Calculated properties

AlGd3C (Pm-3m); r²SCAN; gadolinium phonon band centre 96 1/cm; aluminum phonon band centre 172 1/cm; carbon phonon band centre 388 1/cm
Ni2SrTeO6 (R3); r2SCAN+U; strontium phonon band centre 150 1/cm; nickel phonon band centre 201 1/cm; tellurium phonon band centre 259 1/cm; oxygen phonon band centre 441 1/cm
PbAgCs2F6 (Fm-3m); r²SCAN; cesium phonon band centre 57 1/cm; silver phonon band centre 126 1/cm; lead phonon band centre 101 1/cm; fluorine phonon band centre 171 1/cm
NiEr2BaO5 (Immm); r2SCAN+U; barium phonon band centre 98 1/cm; erbium phonon band centre 143 1/cm; nickel phonon band centre 238 1/cm; oxygen phonon band centre 383 1/cm
Y6Pt13Ga4 (Im-3m); r²SCAN; yttrium phonon band centre 135 1/cm; platinum phonon band centre 106 1/cm; gallium phonon band centre 170 1/cm
Cu2CdSiSe2S2 (Fmm2); r²SCAN; copper phonon band centre 113 1/cm; cadmium phonon band centre 95 1/cm; silicon phonon band centre 363 1/cm; selenium phonon band centre 163 1/cm; sulfur phonon band centre 270 1/cm
CoScSi (Pnma); r²SCAN; scandium phonon band centre 222 1/cm; cobalt phonon band centre 207 1/cm; silicon phonon band centre 324 1/cm
TaZn2 (P63/mmc); r²SCAN; tantalum phonon band centre 126 1/cm; zinc phonon band centre 184 1/cm
Na2K4SbAs (P-6m2); r2SCAN+rVV10; potassium phonon band centre 101 1/cm; sodium phonon band centre 137 1/cm; antimony phonon band centre 80 1/cm; arsenic phonon band centre 92 1/cm
ThSc3Rb3Te8 (R-3m); r2SCAN+rVV10; rubidium phonon band centre 73 1/cm; scandium phonon band centre 176 1/cm; thorium phonon band centre 89 1/cm; tellurium phonon band centre 96 1/cm
MgEu2Si2O7 (P-421m); r²SCAN; europium phonon band centre 98 1/cm; magnesium phonon band centre 368 1/cm; silicon phonon band centre 586 1/cm; oxygen phonon band centre 473 1/cm
IrNi8 (I4/mmm); r²SCAN; nickel phonon band centre 207 1/cm; iridium phonon band centre 137 1/cm
Mn2In2O7 (Fd-3m); r2SCAN+U; manganese phonon band centre 344 1/cm; indium phonon band centre 145 1/cm; oxygen phonon band centre 455 1/cm
KMn(CO3)F (P-6c2); r2SCAN+U; potassium phonon band centre 131 1/cm; manganese phonon band centre 194 1/cm; carbon phonon band centre 1009 1/cm; oxygen phonon band centre 499 1/cm; fluorine phonon band centre 210 1/cm
Cr2Ga3Y3O12 (Ia-3d); r2SCAN+U; yttrium phonon band centre 185 1/cm; gallium phonon band centre 259 1/cm; chromium phonon band centre 321 1/cm; oxygen phonon band centre 463 1/cm
Li3BP2O8 (P-1); r²SCAN; lithium phonon band centre 371 1/cm; boron phonon band centre 837 1/cm; phosphorus phonon band centre 653 1/cm; oxygen phonon band centre 548 1/cm